crystal	space group	case	functional	remark	result
SrHfP2	R3m, no. 160	(11-20) facet, 5.7 Å slab	r2SCAN meta-GGA	-	⟨dNN⟩ 2.631 Å; slab thickness between the outermost nuclei 4.498 Å; minimum atomic pair distance r_min 2.469 Å
MnCoFe2Pt4Pd2Ni2	Pm	-	DFT-LDA	doubtful: it includes the strain energy of another functional's geometry	E_f -0.01 eV atom⁻¹
HfSi2C3	P3m1, no. 156	-	HSE06 hybrid DFT	-	computed largest eigenvalue gap in the neighborhood of the Fermi level 1.726 eV; computed HOMO-LUMO energy gap ΔEHL 1.726 eV
In8P3As5	Cm, no. 8	Hg on the In site (Hg_In) (site 6 of 6), site fraction 1/16	r²SCAN+rVV10	-	substitution energy E_sub 1.57 eV